Simulation summary

migration of the N atom deeper into ScSi at its Sc-terminated (010) surface, axes c < a < b, the most weakly bound atom of an adsorbed layer of 5.2 N atoms/nm² (3 per cell), with the others left on the surface, from its most stable site on the surface to that up to 2.15 Å deep by r2SCAN+rVV10 on rescaled rev-vdW-DF2 geometries (remark: not checked against measurements; a lower route may have been missed) => overall barrier (without zero-point energy) 0.55 eV
hydroxylated HfO₂(1̄11) (monoclinic) with 2.3 terminal OH, 2.3 bridging OH and 2.3 H₂O per square nanometre, reaction O-H* + Sn(NMe2)4 → O-Sn(NMe2)3* + HNMe2 (first ligand exchange), 1.31 nm² cell by rev-vdW-DF2//r2SCAN+rVV10 (remark: r2SCAN+rVV10 missed its lab check on barriers; a barrierless path may exist; the path ends above the lowest product, and the step's own rise may be far lower) => overall barrier (largest rise from any state to a later one, desorption included) 0.96 eV
clean rutile GeO₂(110) surface, etch step *OH + *OH → *O + H2O(g) (H2O forming from OH and a neighbouring OH; once the site has reacted with 2 HF), 1.07 nm² cell by HSE06-D3(BJ)//r2SCAN+rVV10 (remark: not checked against measurements; a better way to the gas may need less; sensitive to the slab's thickness; the initial surface may have a lower form) => overall barrier (largest rise from any state to a later one, desorption included) 3.23 eV
Pd(111) with 1.0 Br per nm² on its terrace, etch step *Pd + *Br → PdBr(g) (the Pd is an adatom, and takes Br from the terrace), 1.05 nm² cell by rev-vdW-DF2//r2SCAN+rVV10 (remark: not checked against measurements; a higher saddle may lie on the way; its electronic state is in doubt; the open-shell product is less sure) => overall barrier (largest rise from any state to a later one, desorption included) 3.33 eV
oxygen in-diffusion at Ru(0001), the most weakly bound atom of an adsorbed layer of 15.7 O atoms/nm² (9 per cell), with the others left on the surface, from its most stable site up to 2.15 Å deep to that 2.15 to 4.3 Å deep by r2SCAN+rVV10 on rescaled rev-vdW-DF2 geometries (remark: not checked against measurements) => overall barrier (without zero-point energy) 1.75 eV
inward S diffusion at stepped Ir(211), 1.4 S atoms/nm², from its most stable site on the surface to that up to 2.15 Å deep by RPBE on rescaled rev-vdW-DF2 geometries (remark: not checked against measurements; the saddle leads to a state with a displaced host atom) => overall barrier (without zero-point energy) 4.14 eV
nitrogen diffusion toward the stepped Mo(321) surface from below, the most weakly bound atom of an adsorbed layer of 5.4 N atoms/nm² (3 per cell), with the others left on the surface, from its most stable site 2.15 to 4.3 Å deep to that up to 2.15 Å deep by RPBE on rescaled rev-vdW-DF2 geometries (remark: not checked against measurements; a whole plane shifted sideways, so it may depend on the slab's size) => overall barrier (without zero-point energy) 1.07 eV
migration of the Cl atom deeper into TaSi₂ at its Si-terminated (101̄2) surface, 1.0 Cl atoms/nm², from its most stable site on the surface to that up to 2.15 Å deep by RPBE on rescaled rev-vdW-DF2 geometries (remark: not checked against measurements; a host atom moved far off its site; the saddle leads to a state with a displaced host atom) => overall barrier (without zero-point energy) 6.85 eV
pristine amorphous Al₂O₃, etch step *OH + *OH → *O + H2O(g) (H2O forming from OH and a neighbouring OH; once the site has reacted with 2 HCl), at a site with one O that starts bonded to H at 0.97, Al at 1.85, Al at 1.88 and Al at 2.40 Å, whose 0.97 Å bond breaks, 1.11 nm² cell by RPBE//r2SCAN+rVV10 (remark: not checked against measurements; a higher saddle may lie on the way; includes a rearrangement after desorption; one patch of a glass that a learned potential made; the initial surface may have a lower form) => overall barrier (largest rise from any state to a later one, desorption included) 2.03 eV
Ge(110) with a monolayer of H (one on each outermost Ge atom), etch step (*Ge)(*GeH)2Ge• + FNO(g) → (*Ge)(*GeH)2GeF + NO(g) (the dangling bond taking F from FNO), 1.36 nm² cell by RPBE//r2SCAN+rVV10 (remark: r2SCAN+rVV10 missed its lab check on barriers; a lower path may exist; no saddle was found; semilocal DFT tends to lower or remove radicals' barriers) => overall barrier (largest rise from any state to a later one, desorption included) 0.00 eV
oxygen in-diffusion at the Mo/Si-terminated tetragonal MoSi₂(110) surface, the most weakly bound atom of an adsorbed layer of 5.6 O atoms/nm² (3 per cell), with the others left on the surface, from its most stable site up to 2.15 Å deep to that 2.15 to 4.3 Å deep by r2SCAN+rVV10 on rescaled rev-vdW-DF2 geometries (remark: not checked against measurements; metastable, as a structure with another adatom moved lies lower) => overall barrier (without zero-point energy) 3.05 eV
β-Si3N4(0001) with 6.0 NH2 and 6.0 NH per nm², reaction N-H* + V(NMe2)4 → N-V(NMe2)3* + HNMe2 (first ligand exchange), 1.50 nm² cell by r2SCAN+rVV10 (remark: this method missed its lab check on barriers; includes a rearrangement after desorption) => overall barrier (largest rise from any state to a later one, desorption included) 1.41 eV
fivefold site of GaF₃(011̄2), ligand transfer F* + Ga(NMe2)3 → NMe2* + GaF(NMe2)2, which hands NMe2 to a top Ga atom (originally bonded to 5 F), 2.01 nm² cell by r2SCAN+rVV10 (remark: this method missed its lab check on barriers; a higher saddle may lie on the way; a lower path may exist; other bonds change too; the saddle may be that of another motion) => overall barrier (largest rise from any state to a later one, desorption included) 3.17 eV
nitrogen in-diffusion at W(100), 1.2 N atoms/nm², from its most stable site on the surface to that up to 2.15 Å deep by r2SCAN+rVV10 on rescaled rev-vdW-DF2 geometries (remark: the same calculation in rev-vdW-DF2 missed its lab check) => overall barrier (without zero-point energy) 4.79 eV
B migration toward the surface in the Ni-terminated δ-Ni₂Si(100) slab, axes b < a < c, 1.9 B atoms/nm², from its most stable site 2.15 to 4.3 Å deep to that up to 2.15 Å deep by RPBE on rescaled rev-vdW-DF2 geometries (remark: not checked against measurements; a host atom moved far off its site; metastable, as a structure with a displaced host atom lies lower; a whole plane shifted sideways, so it may depend on the slab's size) => overall barrier (without zero-point energy) 0.38 eV
inward diffusion of O at the Al-terminated RuAl(100) surface, the most weakly bound atom of an adsorbed layer of 9.8 O atoms/nm² (7 per cell), with the others left on the surface, from its most stable site on the surface to that up to 2.15 Å deep by r2SCAN+rVV10 on rescaled rev-vdW-DF2 geometries (remark: not checked against measurements; the layer reconstructs the surface, and other reconstructions may be lower; a whole plane shifted sideways, so it may depend on the slab's size; the saddle leads to a state with another adatom moved) => overall barrier (without zero-point energy) 1.19 eV
hydroxylated C-type (bixbyite) In₂O₃(111) with 3.4 bridging OH per square nanometre, etch step *In + *OH + HF(g) + NH3(g) → *In-F + H2O(g) + NH3(g) (HF turning OH into H2O, with NH3 as the proton's relay), 1.78 nm² cell by rev-vdW-DF2//r2SCAN+rVV10 (remark: not checked against measurements; a better way to the gas may need less; a higher saddle may lie on the way; includes a rearrangement after desorption; the barrier may be largely the molecule's release from another site; the saddle covers only a later part of the step) => overall barrier (largest rise from any state to a later one, desorption included) 1.91 eV
outward diffusive transport of O at the mixed Si–Ti termination of TiSi(210), axes b < c < a, the most weakly bound atom of an adsorbed layer of 10.3 O atoms/nm² (10 per cell), with the others left on the surface, from its most stable site 2.15 to 4.3 Å deep to that up to 2.15 Å deep by RPBE on rescaled rev-vdW-DF2 geometries (remark: not checked against measurements) => overall barrier (without zero-point energy) 0.63 eV
inward diffusion of F at the Al-terminated γ-TiAl(110) surface, indices of the four-atom cell, the most weakly bound atom of an adsorbed layer of 10.2 F atoms/nm² (7 per cell), with the others left on the surface, from its most stable site on the surface to that up to 2.15 Å deep by rev-vdW-DF2 (remark: not checked against measurements; a lower route may have been missed) => overall barrier (without zero-point energy) 2.41 eV
hydroxylated monoclinic ZrO2(-111), with 4.5 bridging OH per nm², reaction O-H* + Sn(NMe2)4 → O-Sn(NMe2)3* + HNMe2 (first ligand exchange), 1.33 nm² cell by r2SCAN+rVV10 (remark: this method missed its lab check on barriers; the path ends above the lowest product, and the step's own rise may be far lower) => overall barrier (largest rise from any state to a later one, desorption included) 0.54 eV
migration of the B atom deeper into PtSi at its Si-terminated (011) surface, axes b < a < c, 1.3 B atoms/nm², from its most stable site on the surface to that up to 2.37 Å deep by BEEF-vdW on rescaled rev-vdW-DF2 geometries (remark: not checked against measurements; metastable, as a structure with a displaced host atom lies lower; a lower route may have been missed; a lower minimum on the outer side makes the barrier from there higher; the saddle leads to a state with a displaced host atom) => overall barrier (without zero-point energy) 1.17 eV
clean rutile SnO₂(110) surface, etch step *Sn + *OH + HBr(g) → *Sn-Br + H2O(g) (HBr turning OH into H2O; once the site has reacted with 1 HBr), 1.29 nm² cell by rev-vdW-DF2//r2SCAN+rVV10 (remark: not checked against measurements; a better way to the gas may need less; no saddle was found; sensitive to the slab's thickness) => overall barrier (largest rise from any state to a later one, desorption included) 1.96 eV
fivefold site of ScF₃(100), ligand transfer F* + BBr3 → Br* + BFBr2, which hands Br to a top Sc atom (originally bonded to 5 F), 1.62 nm² cell by rev-vdW-DF2//r2SCAN+rVV10 (remark: r2SCAN+rVV10 missed its lab check on barriers; a higher saddle may lie on the way; a lower path may exist; a more strongly bound state lies off this path; the saddle covers only a later part of the step) => overall barrier (largest rise from any state to a later one, desorption included) 1.12 eV
LiF(100), ligand transfer F* + SiI(CH3)3 → I* + SiF(CH3)3, which hands I to a top Li atom (originally bonded to 5 F), 1.18 nm² cell by ωB97M-V//r2SCAN+rVV10 (remark: r2SCAN+rVV10 missed its lab check on barriers; the product has a lower form) => overall barrier (largest rise from any state to a later one, desorption included) 1.51 eV